First-principles data

monoclinic Ge1 Li2 Pb1 S3 Se1 (space group Cm); HSE06; ⟨d⟩ from the Pb site to its 8 NNs: 3.193 Å